DFT results

Within r²SCAN + Landauer transport, Al at the (10-13)[1-210] symmetric tilt grain boundary in hcp Ru (substituting for Ru, 1.5 solute atoms per nm²) (remark: this method missed its lab check on pure metals' clean boundaries; may not be converged) is found to have an excess specific resistance relative to the clean boundary of 0.087 fΩ m², a specific resistance of 0.406 fΩ m², a 1 − T̄ (T̄ = mean electron transmission probability) of 41.7 % and a Landauer G/A of 1.028 ×10¹⁵ S/m².